YPdSn [Pnma]; r2SCAN+rVV10; V/N 21.8 Å³/atom
Ti8C4O3 [R-3m]; DFT-r2SCAN; net magnetic moment μ 0.00 μ_B/atom
triclinic Tl2GeSe3 [P-1]; DFT-r2SCAN; formation energy from the elements -0.45 eV per atom
rhombohedral Sr2Ir3O8 [R-3m], neutral V_O, O-rich; DFT-r2SCAN; formation enthalpy 2.78 eV
monoclinic Pt6Si5 [P21/m], (10-1) slab; RPBE; work function 4.66 eV
trigonal ZnMoB4C16N16 [P-3m1]; r2SCAN+rVV10; bulk modulus 22 GPa
monoclinic SrCoRuO5 [P21/c], (010) slab; DFT-r2SCAN; surface energy γ 0.57 J/m^2
monoclinic indium germanate, start: r²SCAN; GW (G₀W₀@r2SCAN); computed energy gap 4.57 eV [expt.: band gap = 4.43 eV]